Simulation summary

[PBEsol] wurtzite-derived Mg2PN3, temperature: 300: maximum directional κ_lat at T = 300 K from the phonon BTE with PBEsol force constants = 29.59 W/(m·K), directionally averaged isotopically pure lattice thermal conductivity κ_lat at 300 K from the Boltzmann transport equation with the PBEsol functional = 26.12 W/(m·K), 4ph share of the total scattering rate of heat-carrying phonons in a PBEsol phonon BTE calculation at 300 K = 5.9 %, Λ50 (PBEsol phonon BTE, 300 K) = 87.4 nm, a-axis lattice thermal conductivity at 300 K (BTE, PBEsol) = 20.81 W/(m·K), κL along b at 300 K (BTE, PBEsol) = 26.15 W/(m·K)
[PBEsol] AgAlTe2 in I-42d, temperature: 300, grain: 20: maximum directional κ_lat at T = 300 K from the phonon BTE with PBEsol force constants = 2.19 W/(m·K), directionally averaged isotopically pure lattice thermal conductivity κ_lat at 300 K from the Boltzmann transport equation with the PBEsol functional = 2.15 W/(m·K), 4ph share of the total scattering rate of heat-carrying phonons in a PBEsol phonon BTE calculation at 300 K = 26.2 %, Λ50 (PBEsol phonon BTE, 300 K) = 88.4 nm, a-axis lattice thermal conductivity at 300 K (BTE, PBEsol) = 2.19 W/(m·K), κL along b at 300 K (BTE, PBEsol) = 2.19 W/(m·K)